Calculated properties

Calculations on an In atom (bonded to 5 O; 3.24 Å from the defect) at interstitial H (charge -1; as H on metal; nearest metals Zn at 1.8 Å, In at 1.9 Å, Zn at 2.7 Å, Ga at 2.7 Å and In at 2.8 Å) in amorphous InGaZnO4 with a low mass density of 5.24 g cm⁻³ with LAK on r2SCAN geometries (remark: such values missed their lab check, which had only other elements; a learned potential made the glass; usually not the lowest form at this charge; includes a lasting rearrangement of the glass) yield a quadrupole coupling C_Q of ¹¹⁵In of 219 MHz.
Calculations on an In atom (bonded to 5 O; to 6 O without the defect; 2.65 Å from the defect) at an O vacancy holding one H (charge +1; as H on metal; the missing O was bonded to 3 In and 1 Ga; nearest metals In at 2.1 Å, Ga at 2.2 Å, In at 2.3 Å, In at 2.7 Å and Zn at 3.0 Å) in amorphous multicomponent oxide with In, Ga and Zn cations in a mole ratio of 4:1:1 with HSE06 on r2SCAN geometries (remark: such values missed their lab check, which had only other elements; a learned potential made the glass) yield a quadrupole coupling C_Q of ¹¹⁵In of -247 MHz.
Calculations on an In atom (with a share of the trapped electrons; neighbours O at 2.18, 2.22, 2.28 and 2.28 Å; nearest metal Zn at 2.94 Å; 2.71 Å from the defect) at interstitial H (charge -1; as a hydroxyl; nearest metals Zn at 2.4 Å, Zn at 2.4 Å, Zn at 2.6 Å, Zn at 2.7 Å and In at 2.7 Å) in amorphous multicomponent oxide with In, Ga and Zn cations in a mole ratio of 1:3:6 with HSE06 on r2SCAN geometries (remark: such values missed their lab check, which had only other elements; a learned potential made the glass; it may ionize in a larger cell; metals trap two of the electrons, and in HSE06 such forms are almost never as stable as charge +1) yield a quadrupole coupling C_Q of ¹¹⁵In of -241 MHz and a field-gradient asymmetry η of 0.16.
Calculations on an In atom (bonded to 5 O and 1 H; to 5 O without the defect; 2.00 Å from the defect) at interstitial H (charge -1; as H on metal; nearest metals In at 1.9 Å, In at 2.0 Å, Zn at 2.5 Å, Ga at 2.7 Å and Zn at 3.1 Å) in amorphous multicomponent oxide with In, Ga and Zn cations in a mole ratio of 2:2:1 with HSE06 on r2SCAN geometries (remark: such values missed their lab check, which had only other elements; a learned potential made the glass; usually not the lowest form at this charge; includes a lasting rearrangement of the glass) yield a quadrupole coupling C_Q of ¹¹⁵In of -210 MHz.
With r²SCAN, we obtain for an In atom (bonded to 6 O; 3.62 Å from the defect) at an O vacancy holding one H (charge -1; as H on metal; the missing O was bonded to 2 In and 2 Zn; nearest metals Zn at 1.5 Å, In at 2.1 Å, In at 2.2 Å, Zn at 2.4 Å and In at 3.4 Å) in amorphous multicomponent oxide with In, Ga and Zn cations in a mole ratio of 2:1:1 (remark: such values missed their lab check, which had only other elements; a learned potential made the glass; it may ionize in a larger cell; metals trap two of the electrons, and in HSE06 such forms are almost never as stable as charge +1) a quadrupole coupling C_Q of ¹¹⁵In of 209 MHz and a field-gradient asymmetry η of 0.86.
With HSE06 on r2SCAN geometries, we obtain for an In atom (bonded to 5 O at 2.08 to 2.20 Å) in amorphous multicomponent oxide with In, Ga and Zn cations in a mole ratio of 10:1:1 (quenched structure 2, no defects) (remark: such values missed their lab check, which had only other elements; a learned potential made the glass) a quadrupole coupling C_Q of ¹¹⁵In of 182 MHz.
With r²SCAN, we obtain for an In atom (bonded to 4 O; 3.57 Å from the defect) at an O vacancy holding one H (charge +1; as H on metal; the missing O was bonded to 3 In; nearest metals In at 2.0 Å, In at 2.1 Å, In at 2.8 Å, In at 3.3 Å and In at 3.7 Å) in non-crystalline In-Zn oxide of metal composition In:Zn = 2:1 (remark: such values missed their lab check, which had only other elements; a learned potential made the glass) a quadrupole coupling C_Q of ¹¹⁵In of -279 MHz and a field-gradient asymmetry η of 0.76.
With HSE06 on r2SCAN geometries, we obtain for an In atom (bonded to 5 O; 2.65 Å from the defect) at interstitial H (charge +1; as a hydroxyl; nearest metals In at 2.6 Å, In at 2.6 Å, In at 2.7 Å, In at 3.1 Å and In at 3.3 Å) in am-In2O3 (remark: such values missed their lab check, which had only other elements; a learned potential made the glass) a quadrupole coupling C_Q of ¹¹⁵In of -361 MHz.